Simulation summary

* Ca2CeN2 (calcium cerium nitride) [R-3m, No. 166]: r2SCAN+rVV10 Drude plasma energy ħΩ_p 2.48 eV, vF,rms 2.93 ×10⁵ m/s, electrical resistivity times electron MFP 27.4 ×10⁻¹⁶ Ω m², minimum plasma frequency 0.83 eV, maximum plasma frequency 2.97 eV, ρλ along the most favorable axis 19.4 ×10⁻¹⁶ Ω m²